polar Pca2_1 Hf0.5Zr0.5O2(001) slab between the Ti faces of two TiN(111) electrodes shorted together, 8 cation planes thick, ordered alloy, rock-salt TiN strained to fit the film, abrupt single-domain model, polarization counted from cubic fluorite, polarized from bottom to top, with one added O atom between cation planes 6 and 7 from the bottom, one per 79 Å², neutral cell, planes counted from the interface that the polarization points away from; r²SCAN+rVV10 (remark: not checked against measurements; the film became distorted at an interface); out-of-plane polar cation-anion offset in cation plane 2: 0.26 Å; out-of-plane polar cation-anion offset in cation plane 3: 0.27 Å; out-of-plane polar cation-anion offset in cation plane 4: 0.27 Å; out-of-plane polar cation-anion offset in cation plane 5: 0.28 Å; out-of-plane polar cation-anion offset in cation plane 6: 0.28 Å; out-of-plane polar cation-anion offset in cation plane 7: 0.17 Å